Calculated properties

* BiSn2Ca5 (I4/mcm): r2SCAN+rVV10 bulk modulus B0 37 GPa
* Ga16Rh7Sc6 (Fm-3m): r2SCAN meta-GGA calculated band-gap energy 0.00 eV
* ZnCo2Si (P4/mmm): r2SCAN meta-GGA largest atomic magnetic moment 0.62 μB, magnetisation μ0M 0.00 T, absolute spin polarisation at the Fermi level 0.00 %, energetic preference for ferromagnetism over the lowest-lying alternative ordering -13 meV per magnetic atom
* V5Si3B (P63/mcm), (21-30) surface: r2SCAN meta-GGA surface energy σ 2.69 J m⁻²
* GaMg16Sr7O24 (Fmm2): r2SCAN meta-GGA average volume per atom 12.2 Å3/atom
* chalcopyrite ZnSiP2 (I-42d): r2SCAN, for its lowest face specific surface energy 0.97 J m⁻², ionisation potential (IP) of the facet 5.79 eV
* (101) Sn2BaBr6 surface (P21/c): HSE06, as a correction to r2SCAN+rVV10 HSE06 ionization potential 6.72 eV, hybrid-functional (HSE06) electron affinity at the most stable facet 2.92 eV
* In3AsP2 (Cc), (13-3) surface: r2SCAN+rVV10 surface energy σ 0.79 J m⁻²
* Ni8BiGd7O16 (C2/m): HSE06 hybrid DFT (remark: the magnetic order is undecided) largest atomic magnetic moment 6.88 μB, magnetisation μ0M 0.16 T, energetic preference for ferromagnetism over the lowest-lying alternative ordering -6 meV per magnetic atom
* Rh2YSi2 (I4/mmm): r2SCAN meta-GGA bulk modulus B0 165 GPa
* (11-1) AuN5O14 surface (P21/c): r2SCAN+rVV10 ionisation energy 8.20 eV
* spinel Cu2GeO4: r2SCAN+rVV10 modulus of elasticity in shear 59 GPa, tensile modulus 153 GPa